DFT results

Calculations on BaHfO5Si (space group C2/c, No. 15) with r2SCAN yield a mean distance between the barium site and the 5 closest atoms of 2.655 Å.
With MACE-MPA-0 (machine-learned potential), we obtain for RuCoNiAl3 (space group P4mm) (-1% biaxial strain in the (110) plane) (remark: without LO-TO splitting) a highest optical phonon frequency at Γ of 358 cm⁻¹.